r²SCAN+rVV10 predicts that an F atom (bonded to Ta, and to Hf of the surface; F-Ta 2.11 Å, F-surface Hf 2.18 Å) of intact adsorbed TaF5 on a-HfO2 functionalized with OH at 6.7 groups/nm² (areal coverage of 0.84 per square nanometer) (remark: one small patch, and a learned potential made the glass) has a height above the topmost non-hydrogen atom of the adsorbate-free surface of -0.4 Å. r²SCAN+rVV10 gives a Cl atom (bonded to Ta; Cl-Ta 2.30 Å; one of 4 alike) of intact adsorbed TaCl5 on β-phase Si3N4(0001) with F and NH densities of 6.0 and 6.0 per nm² (areal coverage of 0.67 per square nanometer) a height above the topmost non-hydrogen atom of the adsorbate-free surface of 2.0 Å.